Simulation summary

According to r²SCAN+rVV10, a-Si34N29C28H9 (2.686 g/cm3) (remark: a learned potential made the glass) has a tensile modulus of 235 GPa, a mean coordination number of 3.51, an average bond distance of 1.760 Å, an energy of formation of -0.356 eV/atom and a calculated pressure of -2.5 GPa.
According to r²SCAN+rVV10, a-C67H33 (2.789 g/cm3) (remark: a learned potential made the glass) has a tensile modulus of 553 GPa, a mean coordination number of 3.78, an average bond distance of 1.498 Å, an energy of formation of 0.360 eV/atom and a calculated pressure of 35 GPa.
At the r²SCAN+rVV10 level, amorphous C64Si31H5 at 2.364 g/cm³ (remark: a learned potential made the glass) shows a tensile modulus of 204 GPa, an average bond distance of 1.784 Å, an energy of formation of 0.455 eV/atom and a calculated pressure of -3.7 GPa.
According to r²SCAN+rVV10, a-Si57H43 (1.790 g/cm3) (remark: a learned potential made the glass) has a tensile modulus of 49.0 GPa, a mean coordination number of 3.99, an average bond distance of 2.345 Å, an energy of formation of 0.168 eV/atom and a calculated pressure of 0.77 GPa.
At the r²SCAN+rVV10 level, a-Si65H35 (1.996 g/cm3) (remark: a learned potential made the glass) shows a tensile modulus of 68.0 GPa, a mean coordination number of 4.00, an average bond distance of 2.337 Å, an energy of formation of 0.195 eV/atom and a calculated pressure of 2.3 GPa.
According to r²SCAN+rVV10, a-Si70N30 (2.685 g/cm3) (remark: a learned potential made the glass) has a tensile modulus of 167 GPa, a mean coordination number of 3.71, an average bond distance of 2.060 Å, an energy of formation of -0.363 eV/atom and a calculated pressure of 0.46 GPa.
According to r²SCAN+rVV10, a-Si67C19N14 (2.342 g/cm3) (remark: a learned potential made the glass) has a tensile modulus of 137 GPa, an average bond distance of 2.075 Å, an energy of formation of 0.0371 eV/atom and a calculated pressure of -5.9 GPa.
According to r²SCAN+rVV10, a-N55Si45 (3.076 g/cm3) (remark: a learned potential made the glass) has a tensile modulus of 275 GPa, a mean coordination number of 3.58, an average bond distance of 1.794 Å, an energy of formation of -1.01 eV/atom and a calculated pressure of -2.3 GPa.
According to r²SCAN+rVV10, a-Si52C38H10 (2.221 g/cm3) (remark: a learned potential made the glass) has a tensile modulus of 139 GPa, an average bond distance of 1.985 Å, an energy of formation of 0.235 eV/atom and a calculated pressure of -5.7 GPa.
According to r²SCAN+rVV10, a-Si91N9 (2.351 g/cm3) (remark: a learned potential made the glass) has a tensile modulus of 120 GPa, an average bond distance of 2.285 Å, an energy of formation of 0.124 eV/atom and a calculated pressure of -1.1 GPa.
At the r²SCAN+rVV10 level, a-Si44C28N28 (2.379 g/cm3) (remark: a learned potential made the glass) shows a tensile modulus of 173 GPa, an average bond distance of 1.833 Å, an energy of formation of -0.207 eV/atom and a calculated pressure of -5.6 GPa.
At the r²SCAN+rVV10 level, a-Si60H33O7 (2.113 g/cm3) (remark: a learned potential made the glass) shows a tensile modulus of 71.2 GPa, a mean coordination number of 3.78, an average bond distance of 2.241 Å, an energy of formation of -0.102 eV/atom and a calculated pressure of 4.1 GPa.
According to r²SCAN+rVV10, a-Si54N46 (2.952 g/cm3) (remark: a learned potential made the glass) has a tensile modulus of 229 GPa, a mean coordination number of 3.54, an average bond distance of 1.870 Å, an energy of formation of -0.751 eV/atom and a calculated pressure of 1.5 GPa.
At the r²SCAN+rVV10 level, a-Si47N26C16H11 (2.764 g/cm3) (remark: a learned potential made the glass) shows a tensile modulus of 220 GPa, an average bond distance of 1.886 Å, an energy of formation of -0.397 eV/atom and a calculated pressure of -0.87 GPa.
At the r²SCAN+rVV10 level, a-N50Si50 (2.971 g/cm3) (remark: a learned potential made the glass) shows a tensile modulus of 246 GPa, an average bond distance of 1.836 Å, an energy of formation of -0.864 eV/atom and a calculated pressure of -1.7 GPa.
According to r²SCAN+rVV10, a-Si60B25H15 (2.359 g/cm3) (remark: a learned potential made the glass) has a tensile modulus of 121 GPa, a mean coordination number of 4.51, an average bond distance of 2.144 Å, an energy of formation of 0.225 eV/atom and a calculated pressure of 4.1 GPa.